{"compound": "gas-phase dissociative ionization e⁻ + AlMe(OiPr) → Al(OiPr)⁺ + CH3 + 2 e⁻", "method": "r2SCAN-D4//ωB97X-D3(BJ)", "remark": "not checked against measurements", "thermodynamic threshold (T = 0 K) [eV]": 9.79}
{"compound": "a-Ga2O3", "system": "Ga atom (neighbours O at 1.84, 1.87, 1.91 and 1.93 Å; nearest metal Ga at 2.94 Å; 1.76 Å from the defect) at an O vacancy (charge +1; the missing O was bonded to 3 Ga; nearest metals Ga at 1.7 Å, Ga at 1.8 Å, Ga at 2.1 Å, Ga at 3.1 Å and Ga at 3.1 Å)", "method": "HSE06 on r2SCAN geometries", "remark": "not checked against measurements; a learned potential made the glass; this method's Ga and In couplings were 30 to 70% too small in two measured radicals; the isotropic part lacks core polarization; this form is never the stable one in HSE06", "⁶⁹Ga Fermi-contact hyperfine constant [MHz]": 265, "smallest-magnitude ⁶⁹Ga A-tensor principal value [MHz]": 251, "principal ⁶⁹Ga HFCC (middle in magnitude) [MHz]": 253, "⁶⁹Ga hyperfine coupling Azz (largest-magnitude principal value) [MHz]": 290}
{"compound": "diamond cubic Si", "space_group": "Fd-3m", "system": "interstitial Au, charge 0, spin 1/2, about Td symmetry", "method": "r2SCAN on HSE06 geometries", "remark": "this charge is never the stable one; probably depends on the cell's size", "combined contribution of all gold atoms to the net spin magnetisation [electrons]": 0.12, "combined contribution of all silicon atoms to the net spin magnetisation [electrons]": 0.88}
{"compound": "AuAl", "space_group": "P21/m", "method": "DFT-r2SCAN", "lattice parameter a [Å]": 6.3251, "b-axis length [Å]": 3.4262, "cell length c [Å]": 6.3448}
{"compound": "amorphous In-Ga mixed oxide with a molar In-to-Ga ratio of 1:5", "system": "In atom (bonded to 5 O and 1 H; to 6 O without the defect; 2.08 Å from the defect) at an O vacancy holding one H (charge -1; as H on metal; the missing O was bonded to 1 In and 3 Ga; nearest metals Ga at 1.5 Å, Ga at 2.1 Å, Ga at 2.1 Å, In at 2.3 Å and In at 3.5 Å)", "method": "DFT-r2SCAN", "remark": "such values missed their lab check, which had only other elements; a learned potential made the glass; metals trap two of the electrons, and in HSE06 such forms are almost never as stable as charge +1", "¹¹⁵In NQCC (C_Q) [MHz]": 197, "asymmetry parameter of the nuclear quadrupole interaction": 0.64}
{"compound": "clean Ge0.875Sn0.125(001)-2×1, strained to the lattice of Ge (−1.9%)", "system": "reaction GeH4(g) → GeH3* + H* (dissociative adsorption) at the two atoms of one dimer (bare Ge and bare Ge), 2.56 nm² cell", "method": "HSE06-D3(BJ)//r2SCAN+rVV10", "remark": "not checked against measurements; one random arrangement of the alloy", "pre-reaction adsorption energy, negative when bound [eV]": -0.49, "reaction energy relative to the separated reactants [eV]": -1.70}
{"compound": "Sc:ZrO2 in the antipolar Pbca phase, 6.25 cation% Sc, with compensating V_O on 1.56% of O sites", "system": "on a (111) polar-phase template at -3% epitaxial strain, in its own energetically favored orientation, one Zr30Sc2O63 quasirandom configuration", "method": "DFT-r2SCAN", "remark": "not checked against measurements", "relative energy (polar Pca2_1 film = 0) [meV per formula unit]": -13.9}
{"compound": "SnCl4 adsorbed at the fluorinated (-111) face of monoclinic HfO2, 18.3 F per square nanometre", "system": "coverage 0.76 × 10¹⁴ cm⁻², molecular state", "method": "HSE06-D3//r2SCAN+rVV10", "remark": "not checked against measurements; the surface is metastable, as it has a lower form", "adsorption energy, defined as E(adsorbate/surface) − E(surface) − E(free adsorbate) [eV]": -0.69}
{"compound": "cleavage of fluorine from surface-bound AlH3F, with AlH3 and F both staying adsorbed, on Al3Ti(110) terminated by aluminum", "method": "r2SCAN+rVV10//rev-vdW-DF2", "remark": "the same calculation in rev-vdW-DF2 missed its lab check", "transition-state energy relative to the adsorbed reactant [eV]": 0.49}
{"compound": "melt-quenched MoO2 interlayer about 4 Å thick between bcc Mo(110) electrodes", "system": "mean over 3 small models, layers listed bottom up, close-packed rows aligned", "method": "DFT-r2SCAN", "remark": "this method missed its lab check; a learned potential made the glass; the film has reacted with the leads; it has moments that may be an artifact", "W_sep,rigid at the weakest cut [J/m2]": 2.57, "W_sep (relaxed) at the weakest rigid cut [J/m2]": 0.803}
{"compound": "amorphous oxide with a metal composition of In:Ga:Zn = 2:1:1", "system": "O atom (bonded to 2 In and 1 Ga at 1.82 to 2.17 Å) (the lower in coupling of 2 such), melt-quench model no. 5, without defects", "method": "DFT-r2SCAN", "remark": "such values missed their lab check; a learned potential made the glass", "¹⁷O QCC (C_Q) [MHz]": 4.66, "asymmetry parameter of the nuclear quadrupole interaction": 0.47}
{"compound": "a-InGaZnO4", "system": "O atom (bonded to 1 In and 2 Ga; 3.97 Å from the defect) at interstitial H (charge -1; as a hydroxyl; nearest metals Ga at 2.5 Å, Ga at 2.5 Å, Ga at 2.8 Å, Ga at 2.9 Å and In at 3.0 Å)", "method": "DFT-r2SCAN", "remark": "not checked against measurements; a learned potential made the glass; metals trap two of the electrons, and in HSE06 such forms are almost never as stable as charge +1; includes a lasting rearrangement of the glass; without the cell's charged background, about 0.2 eV higher per unit of positive charge; with the core hole its sign may differ", "O 1s binding energy shift in the initial-state approximation, relative to the O mean in the pristine film [eV]": -0.01, "initial-state chemical shift of the O 1s XPS binding energy from the same atom's defect-free value [eV]": -0.30}
{"compound": "disordered RuO2/Ru(0001) with 3.8 OH nm⁻², a stand-in for ruthenium's native oxide", "system": "RuO4 adsorbed, simulation cell cross-section 1.57 nm²", "method": "r2SCAN+rVV10", "remark": "a structure isn't fully relaxed; includes a rearrangement of the surface; its electronic state is in doubt; one patch of a glass that a learned potential made", "adsorption-induced dipole moment per cell, positive if its positive end points away from the surface [e Å]": -0.12, "work function change upon adsorption [eV]": 0.14, "zero-point correction to the adsorption energy, ΔE_ZPE [eV]": 0.04, "harmonic-limit adsorption entropy at 250 °C, 1 bar [J/(mol K)]": -191}
{"compound": "CH3NCH2CH(a) → CH3N(a) + CH2CH(a), NiSi(111), Ni/Si termination", "method": "RPBE//rev-vdW-DF2", "transition-state energy relative to the adsorbed reactant [eV]": 1.44}
{"compound": "HfZrO4", "space_group": "Pc", "system": "Fe_Hf defect, polar orthorhombic phase, Hf and Zr in alternate (001) planes, charge +2, spin 2, about C1 symmetry, nucleus: O with 1 Fe at 1.88 Å, 1 Hf at 2.16 Å and 1 Zr at 2.33 Å, 1.88 Å from the atom with the most spin", "method": "DD-PBE0 on HSE06 geometries", "remark": "a lower, rearranged state exists; the ground state is unsure; the sign means little, as η is near 1", "¹⁷O quadrupolar coupling constant CQ [MHz]": 5.80}
{"compound": "interstitial O in amorphous In-Ga-Zn-O with an In:Ga:Zn atomic ratio of 10:1:1", "system": "Fermi level at the CBM, chemical potential set by ½O2, site forming a peroxide-type O–O dimer in the 0 charge state, one atom with bond lengths of 2.10 Å to Zn and 2.28 Å to In, the other 2.18, 2.19 and 2.37 Å to In", "method": "DD-PBE0", "remark": "a learned potential made the glass; not checked against measurements, and a related check on crystals missed; one site in one model; includes a lasting rearrangement of the glass", "defect formation energy, q = -2 [eV]": -0.46}